DFT results

With PBEsol, we obtain for the M'-yttrium tantalate(010) surface (10.8 Å film) an E_vac − E_CBM of 3.49 eV.

Calculations on the orthorhombic titanium orthosilicate(010) surface [Cmmm, orthorhombic] (12.6 Å film) with HSE03 yield an E_vac − E_CBM of 6.22 eV.

With LDA, we obtain for a 2D sheet of monoclinic ZrPtS2Se2 [Pm, monoclinic] (2 layers) (remark: doubtful) an E_vac − E_CBM of 5.07 eV.

Calculations on a 2D sheet of β-gallium selenide (1 layer) with optB86b-vdW yield an E_vac − E_CBM of 4.03 eV. When GaSe (phase not stated) is measured, the electron affinity is 3.35 eV.

With PBEsol, we obtain for the orthorhombic GeSiO4(010) surface [Cmmm, orthorhombic] (6.1 Å film) an E_vac − E_CBM of 5.50 eV.

With optB88-vdW, we obtain for the (11-20) surface of PtSeTe [P3m1] (3.9 Å film) an E_vac − E_CBM of 4.42 eV.

With r²SCAN+D3(BJ), we obtain for the monoclinic Na2Be2O3(001) surface [P21/c, monoclinic] (4.9 Å film) an E_vac − E_CBM of 1.32 eV.

Calculations on a 2D sheet of β-H2NiO2 (2 layers) with LDA yield an E_vac − E_CBM of 1.30 eV.